Computed values

Formula; Case; Functional; Remark; Forward intrinsic coercive field (maximum-slope estimate from the switching path) [MV/cm]; Homogeneous-switching coercive field from the path's steepest slope, backward [MV/cm]
polar Pca2₁ phase of HfO2 with 6.25 cat.% Mg and compensating vacancies on 3.12% of O sites; (111) thin film, in-plane biaxial strain +2%, one Hf30Mg2O62 quasirandom supercell, homogeneous ferroelectric switching along the polar/spacer layer-exchange path; r2SCAN; "the same calculation in r2SCAN+rVV10 missed its lab check; another path to the same state is lower; real films switch at far lower fields"; 12.8; 10.3
polar o-ZrO2 co-doped on the cation sublattice with Ca (6.25%) and W (6.25%); 0 GPa, one Zr28Ca2W2O64 quasirandom supercell, spatially uniform +P to −P switching, tetragonal pathway; PBEsol; "the same calculation in r2SCAN+rVV10 missed its lab check; real films switch at far lower fields"; 6.6; 8.2
w-AlN with 12.5% of the cation sites occupied by Mg and 12.5% by Hf (dopants filling adjacent c-planes in sequence); unstressed, Al36Mg6Hf6N48 simulation cell, collective (uniform) polarization switching through a layered hexagonal intermediate structure; r2SCAN; "the same calculation in r2SCAN+rVV10 missed its lab check; real films switch at far lower fields"; 26.8; 26.8
polar orthorhombic (Pca21) ZrO2 with Y on 3.12% of the cation sites and Cl on 1.56% of the anion sites; fully relaxed at zero stress, one Zr31YO63Cl special quasirandom structure, uniform switching path that exchanges the polar and spacer layers; PBEsol; "the same calculation in r2SCAN+rVV10 missed its lab check; another path to the same state is lower; real films switch at far lower fields"; 13.4; 11.4